Q: What does DFT-HSE06 give for the gadolinium cobalt iridium boride Gd2CoIrB4 in Pmn21?
A: The calculated least direct gap is 0.70 eV.

Q: What does r2SCAN+U give for the lithium tungsten oxide LiWO2 in C2/c?
A: The volume is 9.8 Å³/atom.